Computed values

Calculations on the (213) facet of NbMn2 intermetallic [I4/mmm] with r2SCAN+rVV10 yield an electron work function of 4.09 eV.

With r2SCAN, we obtain for Ta2RuAu intermetallic [P4/mmm] (remark: the magnetic order is undecided) a maximum magnetic moment on an individual atom of 0.46 μ_B, a magnetisation μ_0M of 0.06 T, an absolute value of the spin polarization at E_F of 20 % and a magnetic energy difference ΔE = E_other − E_FM (lowest-energy other order) of 0.0 meV per magnetic atom.

With r2SCAN, we obtain for SrCr2O4 [Pmmn] a calculated electronic band gap of 2.76 eV.

Calculations on the (111) facet of tantalum niobium beryllium boride (TaNb3Be4B4) [Pmm2] with r2SCAN yield a surface energy per unit area of 3.59 J m-2.

Calculations on Ir2SiO7 [I41/a] with r2SCAN+rVV10 (remark: without spin-orbit coupling) yield a calculated electronic band gap of 0.10 eV.

With r2SCAN, we obtain for Sc2W [P4/nmm] (remark: the magnetic order is undecided) a maximum magnetic moment on an individual atom of 0.61 μ_B, a magnetisation μ_0M of 0.30 T, an absolute value of the spin polarization at E_F of 33 % and a magnetic energy difference ΔE = E_other − E_FM (lowest-energy other order) of 0.0 meV per magnetic atom.

Experiment gives Ga2O3 (C2/m) a band gap of 4.9 eV (bulk). With DD-RSH-CAM with spin-orbit coupling, we obtain for gallium oxide (Ga2O3) [Immm] a calculated electronic band gap of 5.55 eV.

With r2SCAN+rVV10, we obtain for sodium vanadium selenide (NaVSe2) [R-3m] a K_0 of 55 GPa.

Calculations on CoPdZn2 intermetallic [P4/mmm] with r2SCAN yield a crystallographic density D_x of 9.39 g cm⁻³, a decomposition energy (negative if stable) of 78 meV atom⁻¹, an energy of cohesion of 3.20 eV atom⁻¹ and a DOS at E_F of 0.29 per eV per atom.

Calculations on silver cobalt oxide (AgCo2O4) [C2/m] with r2SCAN+U yield a mean atomic volume of 10.0 Å3/atom.

Calculations on SrCuZnF7 [P-1] with r2SCAN yield a formation energy per atom of -2.73 eV atom⁻¹.

Experiment gives ThN (Fm-3m) a formation enthalpy of -93.5 kcal/mol, or -2.03 eV/atom (single crystal, 298 K). With r2SCAN, we obtain for thorium nitride (ThN) [P6_3/mmc] a formation energy per atom of -1.30 eV atom⁻¹.

With r2SCAN, we obtain for tungsten boride (WB6) [R-3c] a net magnetic moment μ of 0.00 μB/atom.

With the Wannier-Mott model (on r2SCAN's masses and permittivity), we obtain for Be15SiB2C6 [P-4m2] (remark: by the Wannier-Mott model) a calculated binding energy of the exciton associated with the optical gap of 0.04 eV.

In the lab, TiSi (orthorhombic, Pnma) shows a formation enthalpy of -39.2 kcal/mol, or -0.85 eV/atom. Calculations on TiSi [Pnma] (no spin) with r2SCAN yield a formation energy per atom of -0.59 eV atom⁻¹.

Calculations on In6IrO12 [R-3] with r2SCAN yield a net magnetic moment per magnetic atom with unconstrained spin directions of 0.00 μ_B.